The reaction Ca-O + NH3 → Ca-NH2 + H-O of one molecule with one Ca-O bond in a-CaMgSi2O6 (single Ca–O bond (2.31 Å) chosen for low TS and product energies, attacked Ca with 6 O neighbours, leaving O with 1 Si and 2 Ca neighbours at angles of 108° and 132° to the bond) was studied in r²SCAN on r²SCAN+rVV10 geometries (remark: the same calculation in r2SCAN+rVV10 missed its lab check on reaction energies; a learned potential made the glass; other bonds change too; the search is unsure in glasses with a metal; the attacked bond doesn't fully break), where its reaction energy (from the free gas and the empty glass, negative if favourable) equals 0.70 eV.
Within TASK, missing O atom with N added, near the boundary of amorphous SiO2 on amorphous InGaZnO4 (6.3 Å into the a-InGaZnO4 from interface 2) (remark: one site in one model; includes a wider rearrangement of the stack; the same calculation in HSE06 missed its lab check) is found to have a transition level above valence band of amorphous InGaZnO4 (+2/-1) of 1.34 eV.
Within r²SCAN, carbon-doped GaAlAs2 (P-4m2) containing 3.4×10²⁰ cm⁻³ of substitutional C_Al (3.12% of that sublattice) (ordered alloy, neutral dopants in a periodic supercell, undoped r2SCAN lattice parameters) (remark: not checked against measurements) is found to have a mean linear lattice strain if the cell were freed of -0.218 %, a lattice strain along c if the cell were freed of -0.209 %, a lattice strain perpendicular to c if the cell were freed of -0.223 %, a linear lattice strain per dopant density of -6.39 Å³ and a calculated change in the band gap from the dopants' lattice strain alone of 0.021 eV.
a bilayer of H-WSTe (S-W-Te from the bottom) in AbA CbC stacking (sites lettered from the bottom, anions in capitals) was studied in optB86b-vdW (remark: not checked against measurements), where its valence band maximum relative to the vacuum above equals -3.361 eV and its conduction band minimum relative to the vacuum above equals -3.210 eV.
Within HSE06 on r²SCAN+rVV10 geometries, antipolar orthorhombic (Pbca) Hf0.5Zr0.5O2 with La on 12.5% of the cation sites and compensating vacancies on 3.12% of the O sites (clamped to the polar phase's (001) plane at +2% biaxial strain, in its own lowest orientation, one quasi-random Hf14Zr14La4O62 cell) (remark: not checked against measurements; the polar phase is strongly distorted) is found to have an energy relative to the polar Pca21 film of 0.9 meV per formula unit.
Within HSE06, the Sc_{Al}–Zr_{Al} pair in w-AlN (minimum-energy configuration at every charge state) (remark: its two charges lie on unlike sites or axes; not checked against measurements) is found to have a transition level above valence band (+1/0) of 4.34 eV, a pressure coefficient of the transition level's height above the valence band (+1/0) of 12 meV/GPa and a pressure coefficient of the transition level's depth below the conduction band (+1/0) of 32 meV/GPa.
A C atom (bonded to 3 H and Si; one of 6 alike) of intact adsorbed SiMe3(NHSiMe3) on monoclinic HfO2(-111) hydroxylated to 2.3 bridged and 2.3 terminal OH groups/nm² (surface coverage 0.76 nm⁻²) was studied in r²SCAN ΔSCF on r²SCAN+rVV10 geometries (remark: not checked against measurements), where its core-level C 1s binding-energy shift (relative to C bonded to 3 H and Si in gaseous SiMe3(NHSiMe3)) equals -0.30 eV and its initial-state part of the C 1s shift (relative to C bonded to 3 H and Si in gaseous SiMe3(NHSiMe3)) equals 0.62 eV.
A vanadium-on-indium substitution in bixbyite In2O3 (charge 0, spin 1, on the In site with 6 O at a mean 2.19 Å, about C2 symmetry, nucleus: In with 6 O at 2.18 to 2.22 Å, 3.8 Å from the atom with the most spin, mean of 2 alike) was studied in PBEsol on HSE06 geometries (remark: the isotropic part lacks core polarization), where its isotropic ¹¹⁵In hyperfine coupling a equals 50.9 MHz and its axial ¹¹⁵In hyperfine coupling b (A∥ = a + 2b) equals 0.44 MHz.
Within transition-state theory on RPBE with PBEsol's prefactor, a single Mo adatom on the Ru(0001) surface whose outermost layer is one-quarter Mg (remark: not checked against measurements; the added element's arrangement is assumed) is found to have a rate per path of hopping in the easiest direction (25 °C) of 1.2e-26 s⁻¹ and a rate per path of hopping in the easiest direction (100 °C) of 6.8e-19 s⁻¹.
Within HSE06-D3(BJ)//r²SCAN+rVV10, the etch step (*Ge)2(*GeH)Ge(OCH3) + HCl(g) → (*Ge)2GeCl(OCH3) + *GeH2 (HCl breaking the Ge-Ge dimer bond) on (100) germanium with a 2×1 dimer reconstruction and every dimer atom singly H-terminated (1.28 nm² surface cell) (remark: not checked against measurements; a proton is already shared or passed in the adsorbed state) is found to have an adsorption energy before reaction (negative if bound) of -0.52 eV.
Within r²SCAN with HSE06 band edges, substitutional gold on the tellurium site in alpha-TeO₂ (space group #92) (remark: a further charge may be stable; the carriers may be the host's own; a charge may not be stable) is found to have a lowest stable charge of -5 e.
missing O atom with N added, near the boundary of amorphous HfO2 on amorphous In2O3 (2.4 Å into the a-In2O3 from interface 1) was studied in HSE06 (remark: one site in one model), where its net spin moment (charge state +5) equals 0.00 μB, its length of the N atom's shortest bond, to O (charge state +5) equals 1.236 Å and its intrinsic atomic orbital (IAO) charge of the N atom (charge state +5) equals 0.38 e.
An In atom (with a share of the trapped electrons; neighbours O at 2.14, 2.22, 2.27, 2.42 and 2.45 Å; nearest metal Zn at 3.02 Å; 3.4 Å from the defect) at an O vacancy holding one H (charge -1; as H on metal; the missing O was bonded to 2 In, 1 Ga and 1 Zn; nearest metals Zn at 1.9 Å, In at 2.3 Å, In at 2.3 Å, Ga at 2.5 Å and In at 3.4 Å) in amorphous indium gallium zinc oxide with an atomic ratio of In:Ga:Zn = 1:2:1 was studied in r²SCAN (remark: a learned potential made the glass; it may ionize in a larger cell; metals trap two of the electrons, and in HSE06 such forms are almost never as stable as charge +1), where its gain of s electrons in the atom's sphere (relative to the same atom without the defect) equals 0.09.
Within PBEsol on HSE06 geometries, Rh_{Ga} in InGaZnO4 (space group P2/m) (Ga and Zn ordered in rows, charge -1, spin 1/2, about Cs symmetry, nucleus: O with 1 Ga at 1.81 Å, 2 Zn at 1.95 to 2.19 Å and 1 Rh at 2.09 Å, 2.09 Å from the atom with the most spin, mean of 2 alike) is found to have an isotropic ¹⁷O hyperfine coupling a of -0.38 MHz, an axial ¹⁷O hyperfine coupling b (A∥ = a + 2b) of -5.56 MHz, a quadrupole coupling eQVzz/h of ¹⁷O of 4.21 MHz and a net spin on the atom (in its Voronoi cell) of 0.040 electrons.
An Al atom (bonded to 4 O at 1.73 to 1.85 Å; 1.9 Å from the defect's centre; 0.9 Å into the amorphous Al2O3 from the interface) at an O vacancy (charge +2; 0.1 Å into the amorphous Al2O3 from the interface) in a stack of non-crystalline Al2O3 on (001)-oriented In2O3 in the bixbyite structure was studied in r²SCAN ΔSCF on HSE06 geometries (remark: atoms' shifts narrowly missed their lab check; one small model of the interface; includes a wider rearrangement of the stack; the frozen core made Al's shifts 12% off in test molecules), where its core-level Al 2p binding-energy shift (relative to the same atom without the defect) equals 0.83 eV.
Within rev-vdW-DF2, an interstitial S atom beneath the Rh(110) surface (S: 1.6 at./nm², strongest-binding site 2.15–4.3 Å deep) (remark: metastable, as a structure with a displaced host atom lies lower) is found to have a vibrational frequency of S in the fixed host (lowest of three modes) of 436 cm⁻¹, a vibrational frequency of S in the fixed host (middle of three modes) of 462 cm⁻¹ and a vibrational frequency of S in the fixed host (highest of three modes) of 468 cm⁻¹.
Within r²SCAN, GaAlAs2 (space group P-4m2) with 12.5% of the Ga atoms replaced by Mg (1.4×10²¹ cm⁻³) (atomically ordered alloy, neutral dopants on a regular lattice, r2SCAN cell of the dopant-free crystal, SOC off) (remark: the same calculation in HSE06 missed its lab check) is found to have a calculated change in the band gap (undoped host with as many holes in jellium) of 0.026 eV, a rise of the absorption edge (undoped host with as many holes in jellium) of 0.409 eV, an optical effective mass (undoped host with as many holes in jellium) of 0.514 m_e and a unscreened plasma energy (undoped host with as many holes in jellium) of 1.92 eV.
Within rev-vdW-DF2, Sc-terminated ScSi(010) with one Si atom 0.4 Å below the surface replaced by Sn (axes labelled so that c < a < b) is found to have a height of Sn above the clean surface's top atoms of 0.12 Å, a displacement of Sn from the lattice site of 0.52 Å, a distance from Sn to the nearest Sc of 2.82 Å, a distance from Sn to the nearest Si of 2.85 Å, a Bader charge of Sn of -1.04 e and a largest displacement of a host atom of 0.13 Å.
a single Pd adatom at a close-packed step of fcc Co(100) was studied in r²SCAN+rVV10, where its energy at the step's foot relative to the terrace equals -0.546 eV.
An F atom (in CHF2; bonded to C; one of 2 alike) of reacted CF2 (turned into CHF2 (with H from the slab, on O)) on (0001) surface of 4H-SiC with every top-layer Si atom terminated by a single OH (surface coverage 1.02 nm⁻²) was studied in r²SCAN on r²SCAN+rVV10 geometries (remark: an idealized termination; other products may be lower), where its Bader charge of F (ground state) equals -0.67 e, its Bader charge of F (with the core hole, counting its charge) equals 0.06 e, its adsorbate's gain of Bader electrons with the core hole (which overstates the charge transfer) equals 0.20 and its range of the initial-state F 1s shifts over the like atoms (highest less lowest) equals 0.06 eV.
Within HSE06-D3(BJ)//r²SCAN+rVV10, the etch step (*Si)2(*SiF)SiF + Cl2(g) → (*Si)2SiClF + *SiClF (Cl2 breaking the Si-Si dimer bond) on (100) silicon with a 2×1 dimer reconstruction and every dimer atom singly F-terminated (1.18 nm² surface cell) (remark: not checked against measurements; the molecule's second half may instead land elsewhere or escape) is found to have a reaction energy (from the separated reactants to the product) of -3.62 eV.
Within transition-state theory on RPBE with r²SCAN+rVV10's prefactor, the Bi monomer at an A step (square microfacet) on Re(0001) (remark: the same calculation in r2SCAN+rVV10 missed its lab check on barriers) is found to have a rate per path of hopping along the step's foot (25 °C) of 5.7 s⁻¹, a rate per path of hopping along the step's foot (100 °C) of 1200 s⁻¹, a rate per path of hopping along the step's foot (250 °C) of 570000 s⁻¹ and a rate per path of hopping along the step's foot (400 °C) of 1.7e+07 s⁻¹.
a single gallium atom on the (111) face of aluminum was studied in r²SCAN+rVV10 (remark: this method missed its lab check on metal adatoms), where its adsorption energy from the free atom (negative if bound) equals -2.680 eV.
The reaction Al-O + H2 → Al-H + H-O of one molecule with one Al-O bond in a-Zr2Al2O7 (local environment of one typical 1.73 Å bond: 4 O around the attacked Al, 2 Al and 1 Zr around the leaving O, whose remaining bonds make 117° and 130° with that bond) was studied in transition-state theory on r²SCAN+rVV10 (remark: not checked against measurements; a learned potential made the glass; other bonds change too; includes the molecule's move from another atom, where it may react more easily; rough, as the saddle's unstable mode wasn't resolved; the attacked bond doesn't fully break; no tunnelling or back reaction), where its log10 of the prefactor in s⁻¹ (including the zero-point term, 25 °C) equals 13.4, its log10 of the prefactor in s⁻¹ (including the zero-point term, 400 °C) equals 13.1 and its log10 of the prefactor in s⁻¹ (including the zero-point term, 900 °C) equals 12.9.